{"compound": "H_i in amorphous SnO₂", "method": "HSE06", "remark": "a learned potential made the glass; not checked against measurements; the RPA puts such levels lower in energy", "σ[ε(+1/-1)] over sites (q = -1: hydride only) [eV]": 0.28}
{"compound": "interstitial H in amorphous In-Sb oxide (In:Sb = 5:1)", "method": "DD-PBE0", "remark": "a learned potential made the glass; not checked against measurements; some of its traps are shallow in r2SCAN, and may ionise in a larger cell", "σ of ε(+1/-1) over sites [eV]": 0.16, "spread (1σ) of the +1/-1 defect transition level over sites, once any downhill hop has occurred in each charge state [eV]": 0.19}
{"compound": "O vacancy filled by one H in amorphous In-Sn-Zn oxide, In:Sn:Zn atomic ratio 1:1:1", "method": "HSE06", "remark": "a learned potential made the glass; not checked against measurements; the RPA puts such levels lower in energy; some of its traps are shallow in r2SCAN, and may ionise in a larger cell; at some sites another trap is over 1 eV lower", "σ of ε(+1/-1) over sites [eV]": 0.41, "spread (1σ) of the +1/-1 defect transition level over sites, once any downhill hop has occurred in each charge state [eV]": 0.30}
{"compound": "V_O filled by one H in amorphous In-Ta-O, In:Ta = 5:1", "method": "HSE06", "remark": "a learned potential made the glass; not checked against measurements; the RPA puts such levels lower in energy; single trapped electrons weren't searched, and may be lower in hybrids; at some sites another trap is over 1 eV lower", "σ of ε(+1/-1) over sites [eV]": 0.15, "spread (1σ) of the +1/-1 defect transition level over sites, once any downhill hop has occurred in each charge state [eV]": 0.27}